Simulation summary

| Crystal | Symmetry | Theory | Softest optical mode frequency at q = 0 (negative if unstable) [cm⁻¹] |
|---|---|---|---|
| PbBi2S4 | R-3m | LDA | 38.01 |